DFT results

According to r2SCAN+rVV10//rev-vdW-DF2, the reaction Al(CH3)ClF* → Al(CH3)F* + Cl* on Al/Ru-terminated RuAl(110) (remark: the same calculation in rev-vdW-DF2 missed its lab check; the slab's lower magnetic state isn't used) has an activation barrier relative to the adsorbed reactant of 0.13 eV and a transition-state level on the energy profile, with the gas-phase reactant as zero of -2.08 eV.

According to rev-vdW-DF2, the reaction WOCl4* → WOCl3* + Cl* on Si-terminated tetragonal WSi2(112) precovered with 5.6 I per nm² (1.24 nm² cell) (remark: this method missed its lab check on clean surfaces' barriers; the surface itself rearranges; the layer rearranges into a higher form than its reference, and a lower one may exist; the layer has a lower arrangement that the search missed; the barrier may be too high, as the path starts above the reactants' lowest state; the saddle has no imaginary mode on a rigid slab; may include a further rebuilding of the surface) has an activation barrier relative to the adsorbed reactant of 0.82 eV.

At the HISS level, Ta<sub>Hf</sub>–H<sub>i</sub> in HfZrO<sub>4</sub> [Pc, monoclinic] (net spin 1 μB at charge +1 and 0 μB at charge 0, in a metastable form at charge +1) (remark: one charge is never the lowest (negative U); a lower electronic state was found; one vibration describes it poorly; such values missed their lab check) shows a S<sub>HR</sub> in charge state +1, from the geometry of charge state 0 of 36, an energy of the effective phonon mode at charge +1, 1D configuration coordinate for the +1/0 transition of 77 meV, a S<sub>HR</sub> in charge state 0, from the geometry of charge state +1 of 47 and an energy of the effective phonon mode at charge 0, 1D configuration coordinate for the +1/0 transition of 67 meV.

At the LC-ωPBE-D3(BJ)/SMD//B3LYP-D4 level, H<sub>3</sub>O⁺-mediated acid hydrolysis of SiF<sub>3</sub>-H at the silicon–hydrogen bond in aqueous media (3 further explicit waters, etchant at 1 mol/L, associative path) (remark: this method missed its lab check; probably too high, as the hydronium must stay beside the bond) shows an overall free-energy barrier ΔG‡ (25 °C, largest climb from the reactants or any earlier minimum) of 105.9 kJ mol⁻¹ and a log10 of the Eyring rate constant per bond (s⁻¹) at 25 °C and 1 M etchant of -5.8.

At the r2SCAN+rVV10 level, flat-constrained layered hexagonal AlN with 4.17% As substitution on the anion sublattice (stress-free, Al48N46As2 cell) (remark: not checked against measurements) shows a cell length a of 3.362 Å and a c of 4.123 Å.

According to r2SCAN on r2SCAN+rVV10 geometries, a C atom (bonded to 3 H and N; C-N 1.46 Å) of intact adsorbed Zr(NMe2)4 on clean monoclinic HfO<sub>2</sub>(-111) surface (coverage 0.76 per nm²) has a Bader effective charge of carbon in the ground state of 0.31 e, a net Bader charge of the core-ionized carbon atom, core-hole charge included of -0.79 e and a change in adsorbate Bader electron population from the ground state to the core-hole state (overestimates electron transfer) of 0.16.

At the r²SCAN level, a Zn atom (bonded to 4 O; 2.42 Å from the defect) at interstitial H (charge -1; as a hydroxyl; nearest metals Zn at 2.4 Å, Zn at 2.4 Å, Zn at 2.7 Å, Zn at 2.9 Å and Ga at 3.3 Å) in amorphous Ga-Zn oxide (Ga:Zn = 1:2) (remark: not checked against measurements; a learned potential made the glass; metals trap two of the electrons, and in HSE06 such forms are almost never as stable as charge +1; includes a lasting rearrangement of the glass; without the cell's charged background, about 0.2 eV higher per unit of positive charge; with the core hole its sign may differ) shows a ΔE<sub>B</sub>(Zn 1s, initial state) with respect to the pristine-film Zn average of -0.30 eV and a Zn 1s binding energy shift in the initial-state approximation, relative to the same atom without the defect of -0.23 eV.

At the DD-r2SCAN level, Au on Si's site in 3C-SiC [F-43m] (net spin 3 μB at charge 0 and 2 μB at charge -1) (remark: the spin is unsure; such values missed their lab check) shows a vertical luminescence energy for conduction-band electron capture, initial defect charge 0 of 0.52 eV, a Franck-Condon photoionization energy for electron release from charge -1 of 1.03 eV, a vertical photoluminescence energy for hole capture at charge -1 of 1.57 eV and a vertical valence-band-to-defect transition energy, initial charge 0 of 2.09 eV.

At the r2SCAN+rVV10 level, the ligand transfer F* + TiCl4 → Cl* + TiFCl3, which hands Cl to a top Zr atom (originally bonded to 5 F and 3 O; already with 2 Cl in place of as many F) on fluorinated m-ZrO<sub>2</sub>(-111), F areal density 18.0 × 10¹⁴ cm⁻² (1.33 nm² cell) (remark: this method missed its lab check on barriers; a lower path may exist; other bonds change too; the ligand ends on another atom; the products lie above the transition state; the saddle covers only part of the step; the starting surface has a lower form; the surface is metastable, as it has a lower form) shows an overall barrier including desorption (largest rise from any state to a later one) of 1.38 eV.

According to HSE, the point defect Co<sub>Al</sub> in wurtzite AlN (charge 0, spin 2, about Cs symmetry, nucleus: N with 3 Al at 1.88 Å and 1 Co at 1.96 Å, 1.96 Å from the atom with the most spin) has a ¹⁴N principal hyperfine coupling constant (smallest in magnitude) of 3.87 MHz, a ¹⁴N A-tensor eigenvalue of intermediate magnitude of 4.92 MHz, a principal ¹⁴N hyperfine coupling constant of largest magnitude of 9.09 MHz and a core contribution to A<sub>iso</sub>(¹⁴N) of -2.25 MHz.

At the HSE06 on r2SCAN geometries level, an In atom (bonded to 5 O; 2.63 Å from the defect) at an O vacancy (charge +2; the missing O was bonded to 3 In and 1 Zn; nearest metals Zn at 2.1 Å, In at 2.3 Å, In at 2.4 Å, In at 2.6 Å and Ga at 3.8 Å) in amorphous oxide with a metal composition of In:Ga:Zn = 3:1:1 (remark: such values missed their lab check, which had only other elements; a learned potential made the glass) shows a ¹¹⁵In quadrupole coupling C_Q (eQV_zz/h) of -289 MHz.

According to HSE06 on r2SCAN geometries, a Ga atom (bonded to 4 O; 3.42 Å from the defect) at interstitial H (charge -1; as H on metal; nearest metals Zn at 1.6 Å, In at 1.9 Å, Ga at 2.5 Å, Ga at 3.0 Å and Ga at 3.4 Å) in amorphous oxide with a metal composition of In:Ga:Zn = 1:1:2 (remark: such values missed their lab check; a learned potential made the glass; usually not the lowest form at this charge; includes a lasting rearrangement of the glass; the sign means little, as η is near 1) has a ⁷¹Ga quadrupolar coupling constant C_Q of 10.7 MHz.

At the DD-PBE0 on r2SCAN geometries level, an additional calcium atom in the amorphous Zn<sub>2</sub>SiO<sub>4</sub> matrix (charge +2, Fermi level at mid-gap, mean over cells' lowest sites) (remark: not checked against measurements; a learned potential made the glass) shows a formation energy with μ_Ca set to the energy of an isolated Ca atom of -7.73 eV.

At the r2SCAN on r2SCAN+rVV10 geometries level, a C atom (in a molecule with no bond to the surface; bonded to H, 2 C and Pt; one of 4 alike) of intact adsorbed Pt(MeCp)Me3 on hydroxylated α-Al<sub>2</sub>O<sub>3</sub>(0001) slab carrying 15.3 bridging OH groups per square nanometer of surface (coverage 0.73 per nm²) shows a Bader effective charge of carbon in the ground state of -0.09 e, a net Bader charge of the core-ionized carbon atom, core-hole charge included of -1.21 e, a change in adsorbate Bader electron population from the ground state to the core-hole state (overestimates electron transfer) of 0.05 and a highest minus lowest initial-state C 1s core-level shift (CLS) among like atoms of 0.49 eV.

According to HSE06 ΔSCF on r2SCAN+rVV10 geometries, a surface O atom (bonded to H and Si; donating an H bond to N; 1.2 Å below the adsorbate-free surface's top heavy atom) beside reacted NH3 (split into CH5N (with CH3 from the slab, with no bond to the surface) and H (on O)) on α-cristobalite SiO<sub>2</sub>(101) slab carrying 4.9 OCH<sub>3</sub> per nm² of surface (coverage 0.61 per nm²) (remark: its lab check passed, but had no case like this; other products may be lower) has an E<sub>B</sub>(O 1s) (adsorbate-free surface E<sub>vac</sub> = 0, calibrated to one experimental line) of 536.00 eV and a ΔBE(O 1s) vs. the substrate peak of -0.80 eV.

According to HSE, the point defect P<sub>Se</sub> in α-Bi<sub>2</sub>Se<sub>3</sub> (on the 6c site with 3 Bi neighbours at a mean 2.85 Å, with the pure elements as reservoirs) (remark: not checked against measurements) has a defect formation energy with E<sub>F</sub> halfway between the VBM and CBM of 1.56 eV, a defect charge state q (E<sub>F</sub> at midgap) of -1 e and a formation energy E<sub>f</sub> of the defect with charge -1 for a Fermi level at the top of the valence band of 1.98 eV.

At the RPBE//rev-vdW-DF2 level, the reaction SiCl3F* → SiCl3* + F* on Si/Ti-terminated Ti5Si3(0001) (remark: not checked against measurements; the program warned about an electronic state) shows a Δ<sub>r</sub>E for separately adsorbed species of -1.53 eV.

According to rev-vdW-DF2, the band of the N-H stretch of NH bonded to two Si (one mode per cell) at the reacting site after the step N-H* + HfCl4 → N-HfCl3* + HCl on (0001) surface of β-Si<sub>3</sub>N<sub>4</sub> bearing 6.0 NH<sub>2</sub> and 6.0 NH per square nanometer (1.5 nm² cell) (remark: not checked against measurements; the product may have lower forms) has an infrared intensity I<sub>⊥</sub> (per cell, field perpendicular to the surface plane) of 2.1 km/mol.

At the LAK on r2SCAN geometries level, a Ga atom (with a share of the trapped electrons; neighbours O at 1.94, 1.97, 2.01 and 2.04 Å; nearest metal Ga at 2.52 Å; 1.43 Å from the defect) at an O vacancy (charge 0; the missing O was bonded to 3 Ga; nearest metals Ga at 1.4 Å, Ga at 1.7 Å, Ga at 2.3 Å, Ga at 3.3 Å and Ga at 3.4 Å) in Ga<sub>2</sub>O<sub>3</sub> with an amorphous structure (remark: such values missed their lab check; a learned potential made the glass; includes a lasting rearrangement of the glass) shows a ⁷¹Ga quadrupolar coupling constant C_Q of -18.4 MHz and an asymmetry parameter of the nuclear quadrupole interaction of 0.80.

At the r2SCAN+rVV10 level, HfO<sub>2</sub>:Y (Pca2₁, 6.25% cation-site substitution, 1.56% of O sites vacant for charge balance) (clamped to the polar phase's (111) plane at -3% biaxial strain, in its own lowest orientation, one quasi-random Hf30Y2O63 cell) shows a volume per cation site of 32.56 Å3 and a σ<sub>∥</sub> (mean in-plane stress, tensile positive) of -12.0 GPa.

At the RPBE//rev-vdW-DF2 level, Al(C2H5)Cp adsorbed on Al-terminated D023-ZrAl3(110) (remark: the same calculation in rev-vdW-DF2 missed its lab check; some starts fell apart, so it may be short-lived) shows an E<sub>f</sub> [reference phases: Al(s), CH<sub>4</sub>(g), H<sub>2</sub>(g)] of 7.87 eV.

At the rev-vdW-DF2 level, SiH<sub>3</sub>CH<sub>3</sub> on amidinate-precovered (1.3 iPr-amd nm⁻²) Si-terminated CoSi<sub>2</sub>(111) (1.49 nm² cell, iPr-amd: N,N'-diisopropylacetamidinate) shows an adsorbate net charge from Bader charge analysis of 0.00 e, an adsorption-induced work function change of -0.03 eV and a largest harmonic frequency of the adsorbed species of 3033 cm-1.

According to RPBE//r2SCAN+rVV10, the ligand transfer F* + SiCl3(CH3) → Cl* + SiFCl2(CH3), which hands Cl to a top Zn atom (originally bonded to 4 F and 1 O) on fluorinated w-ZnO(10-10) (11.9 F/nm²) (1.34 nm² cell) (remark: r2SCAN+rVV10 missed its lab check on barriers; a more strongly bound state lies off this path; the surface is metastable, as it has a lower form) has an overall barrier including desorption (largest rise from any state to a later one) of 1.23 eV.

At the PBEsol on HSE06 geometries level, the point defect Pd<sub>Ti</sub> in rutile (TiO<sub>2</sub>) (charge +2, spin 1, about Cs symmetry, nucleus: Pd with 6 O at 1.94 to 1.97 Å, part of the defect, 1.94 Å from the atom with the most spin) (remark: transition-metal guests' couplings missed their lab check; a lower, rearranged state exists; the orbital term is left out, and may be large) shows an axial term (A∥ − a)/2 of the hyperfine interaction with the palladium-105 nucleus of -4.84 MHz.

At the finite-field PBEsol level, those unreacted Si-H bonds that were held in place (9 per cell) around the step Si2H5* → SiH* + SiH4(g) (at two bonded surface atoms (Si-Si2H5 and Si-H)) on H-terminated Si(110) (apart from the reaction site) (1.3 nm² cell) (remark: not checked against measurements; the product may have lower forms; each bond is taken as a local mode) shows a post-reaction IR intensity summed over their stretching modes, with the field perpendicular to the surface of 49 km/mol.

According to r²SCAN, the Mn-Si pair (Mn on Cu's site and Si on Cu's site) in Cu [Fm-3m, cubic] (108-site supercell, 2.60 Å apart, on lattice sites 2.53 Å apart, sharing 4 host neighbours) has an excess relaxation volume of the pair over the two separated defects combined of -0.3 Å3, a largest shift in position of any host atom of 0.05 Å, a Bader charge on Mn of 0.70 e, a shortest Mn-Cu interatomic distance of 2.55 Å, an off-center displacement of Mn of 0.02 Å and a Bader charge on Si of 0.02 e.

At the r2SCAN+rVV10 on rev-vdW-DF2 geometries level, an ordered monolayer of the amine C12H27N (R-NH2 → RNH2*, R = dodecyl) on clean Ni(111) (4.81 molecules per nm², 1 per cell) (remark: not checked against measurements; uncertain by about 0.2 μB) shows a coating-induced spin moment change of the ferromagnetic slab of -0.3 μB per molecule.

According to LAK on r2SCAN geometries, an O atom (bonded to 1 Ga and 3 Zn; 3.27 Å from the defect) at an O vacancy (charge 0; the missing O was bonded to 2 Ga and 1 Zn; nearest metals Ga at 1.4 Å, Zn at 1.8 Å, Ga at 2.0 Å, Zn at 3.1 Å and Zn at 3.2 Å) in amorphous Ga-Zn oxide (Ga:Zn = 1:1) (remark: such values missed their lab check; a learned potential made the glass) has an oxygen-17 quadrupolar coupling C_Q of -3.52 MHz.

According to B3LYP-D4/C-PCM, the first-formed intermediate in the aqueous reaction of HF with the SiCN model cluster SiF<sub>3</sub>-NHSi(CH<sub>3</sub>)<sub>3</sub> that cleaves the silicon–nitrogen bond (3 further explicit waters, etchant at 1 mol/L, associative path; at this point: adduct) has a r(Si–N_leaving) of 1.748 Å.

According to r²SCAN, an O atom (bonded to 2 Ga and 1 Zn; to 2 Ga and 2 Zn without the defect; 2.64 Å from the defect) at an O vacancy (charge +2; the missing O was bonded to 2 Ga and 2 Zn; nearest metals Ga at 2.2 Å, Ga at 2.4 Å, Zn at 2.5 Å, Zn at 2.8 Å and Ga at 3.4 Å) in amorphous gallium zinc oxide with an atomic Ga:Zn ratio of 5:1 (remark: such values missed their lab check; a learned potential made the glass; the sign means little, as η is near 1) has an oxygen-17 quadrupolar coupling C_Q of 4.00 MHz and an asymmetry parameter of the nuclear quadrupole interaction of 0.97.

According to HSE, Hf on Ge's site next to Si on Ge's site in α-quartz GeO2 [P3121] (charge +1, spin 1/2, about C1 symmetry, nucleus: O with 1 Si at 1.60 Å and 1 Ge at 1.76 Å, 2.53 Å from the atom with the most spin) (remark: HSE06, which gave the structure, may spread the hole too far) has a ¹⁷O principal hyperfine coupling constant (smallest in magnitude) of 17.3 MHz, an intermediate-magnitude principal value of the ¹⁷O hyperfine tensor of 17.5 MHz, a largest-magnitude principal value of the ¹⁷O hyperfine tensor of -53.3 MHz and a core correction A<sub>1c</sub> to the ¹⁷O Fermi-contact hyperfine coupling of 19.9 MHz.

At the harmonic transition-state theory on rev-vdW-DF2 level, the Br-transfer step from adsorbed SiH<sub>3</sub>Br to the Mo(110) surface, SiH<sub>3</sub>Br* → SiH<sub>3</sub>* + Br* (remark: this method missed its lab check on barriers; the path may rise further; it probably has a faster way to split; only an estimate, as no saddle converged) shows a lg(k<sub>fwd</sub>/s⁻¹) at 200 °C of 10.6, a lg(k<sub>fwd</sub>/s⁻¹) at 300 °C of 10.9, a lg(k<sub>fwd</sub>/s⁻¹) at 400 °C of 11.1 and a log10 of the reverse rate coefficient in s⁻¹ per surface site at 300 °C, for unit coverages of the reacting species of 0.4.